With rev-vdW-DF2, we obtain for the reaction Rh(EtCp)(cod)* + O* → Rh(cyclo[C(CHCH3)CHCHCHCH])(cod)* + OH* on Rh(111) (cod: 1,5-cyclooctadiene) (remark: this method puts whole depositions too far uphill) a reaction energy for separately adsorbed reactants and products of -1.59 eV.
Calculations on the reaction Si-N + H2O → Si-OH + H-N of one molecule with one Si-N bond in amorphous SiBCN with 8% H (modelled as Si28B24N54C8H10) (at one 1.72 Å bond picked as typical, with the attacked Si bonded to 3 N and 1 C, and the leaving N to 1 B and 2 Si at angles of 108° and 117° to the bond) with PBE0-D3(BJ) on r2SCAN+rVV10 geometries (remark: the same calculation in r2SCAN+rVV10 missed its lab check on reaction energies; the glass is a bond-switching model; other bonds change too; this glass's gap and easiest reactions may be those of defects; the attacked bond doesn't fully break) yield an E(product) − E(empty glass) − E(free molecule) of 0.45 eV.
Calculations on the reaction SiHSiH* → 2 SiH* on Mo(321) with r2SCAN+rVV10//rev-vdW-DF2 (remark: not checked against measurements) yield a reaction energy for separately adsorbed reactants and products of -0.28 eV.
With r2SCAN+rVV10//rev-vdW-DF2, we obtain for the dissociation of adsorbed BN into adsorbed B and N on the Ni-terminated δ-Ni2Si(100) surface (lattice parameters b < a < c) (remark: not checked against measurements) a reaction energy for separately adsorbed reactants and products of 1.15 eV.
Calculations on the reaction O-H* + MoCl5 → O-MoCl4* + HCl on 4H-SiC(0001) surface with one OH group bonded to each topmost Si (0.98 nm² cell) with r2SCAN+rVV10 (remark: not checked against measurements; on the hexagonally stacked one of this polytype's two terraces) yield a final-state energy with products adsorbed, relative to reactants at infinite separation of -0.51 eV, a reaction energy including product desorption, relative to the separated reactants of -0.18 eV and a product desorption energy of 0.33 eV.
With r2SCAN+rVV10//rev-vdW-DF2, we obtain for SiHCH3* dissociation into CH3* and SiH* on Ru(0001) (remark: not checked against measurements; a bond is so stretched that an adsorbate may be little more than its pieces) a reaction energy for separately adsorbed reactants and products of 0.41 eV.
With optB88-vdW//rev-vdW-DF2, we obtain for the reaction Mo(N(CH3)2)4(NH3)* → Mo(HN(CH3)2)(N(CH3)2)3(NH2)* on Mo/N-terminated β-Mo2N(001) (remark: this method puts whole depositions too far uphill) a reaction energy for separately adsorbed reactants and products of -1.13 eV.
Calculations on the etch step (*Si)2(*SiCl)Si• + HCl(g) → (*Si)2(*SiCl)SiCl + H(g) (the dangling bond taking Cl from HCl) on Si(100)-(2×1):Cl with one Cl per dimer atom (1.18 nm² cell) with RPBE//r2SCAN+rVV10 (remark: not checked against measurements) yield an energy of reaction for infinitely separated reactants and products of 0.72 eV.
Calculations on the reaction O-H* + Hf(OtBu)4 → O-Hf(OtBu)3* + tBuOH (Hf(OtBu)4 = tetrakis(tert-butoxo)hafnium) at a full inhibitor layer of trimethoxy(propyl)silane (bound by Si(nPr)(OMe)3 + H* → SiC5H13O2* + CH4O; 2.5 per nm²), less one molecule per cell, on a-HfO2 with a surface OH coverage of 6.7 per nm² (1.19 nm² cell) with optB88-vdW//r2SCAN+rVV10 (remark: not checked against measurements; one patch of a glass that a learned potential made) yield a final-state energy with products adsorbed, relative to reactants at infinite separation of -0.88 eV and a reaction energy including product desorption, relative to the separated reactants of -0.23 eV.
Calculations on Hf(NH)Br2* dissociation into HfBr2* and NH* on the Hf/N-terminated HfN(100) surface with RPBE//rev-vdW-DF2 (remark: this method puts whole depositions too far uphill; the program warned about an electronic state) yield a reaction energy for separately adsorbed reactants and products of 1.29 eV.
Calculations on the reaction Hf(NEtMe)4 → Hf(NEtMe)3* + NEtMe* (dissociative adsorption) on uncovered TiN(100) surface (1.16 nm² cell) with RPBE//r2SCAN+rVV10 (remark: not checked against measurements) yield an energy of the product relative to the separated reactants of 1.52 eV and a reaction energy relative to the separated reactants, product at the best site found of 1.43 eV.
With optB88-vdW//rev-vdW-DF2, we obtain for CHC(a) → C2(a) + H(a) on the Pt(111) facet (remark: not checked against measurements) a reaction energy for separately adsorbed reactants and products of 0.92 eV.
With HSE06-D3(BJ)//r2SCAN+rVV10, we obtain for the reaction Ru(chd)(CO)3 → Ru(chd)(CO)2* + CO (Ru(chd)(CO)3 = tricarbonyl(1,3-cyclohexadiene)ruthenium) at a full inhibitor layer of bis(dimethylamino)dimethylsilane (bound by SiMe2(NMe2)2 + H* → SiC4H12N* + C2H7N; 0.7 per nm²) on methylated amorphous SiO2 (a model of SiOCH), with 2.8 Si-CH3 and 1.4 OH per nm² (1.45 nm² cell) (remark: not checked against measurements; one patch of a glass that a learned potential made; the slab may have a lower form) a reaction energy including product desorption, relative to the separated reactants of 1.36 eV.
Calculations on the reaction CH3C(O)CC(CH3)O* → CH3CCC(CH3)O* + O* on Al-terminated RuAl(100) with RPBE//rev-vdW-DF2 (remark: not checked against measurements) yield a reaction energy for separately adsorbed reactants and products of 0.49 eV.
With rev-vdW-DF2//r2SCAN+rVV10, we obtain for the reaction Sn (second layer) + Si (top layer) → Sn (top layer) + Si (second layer) (direct exchange between the top two layers; the two bonded atoms swap places directly, with no adatom or vacancy to help) on clean strained-Si (001) surface (2×1, +1.5% in-plane strain) (2.44 nm² cell) (remark: not checked against measurements; a bare dimer is flat rather than buckled in some state; on this stretched face a flat dimer may be lower) a ΔE_rxn of -0.42 eV and a ΔEr (product at best site found) of -0.69 eV.
Calculations on the reaction O-H* + HfCl4 → O-HfCl3* + HCl at a full inhibitor layer of bis(dimethylamino)dimethylsilane (bound by SiMe2(NMe2)2 + H* → SiC4H12N* + C2H7N; 2.3 per nm²) on hydroxylated m-ZrO2(-111) with 4.5 bridging OH/nm² (1.33 nm² cell) with optB88-vdW//r2SCAN+rVV10 (remark: not checked against measurements; other bonds change too; the reference layer relaxed to a lower form) yield a reaction energy including product desorption, relative to the separated reactants of 1.99 eV.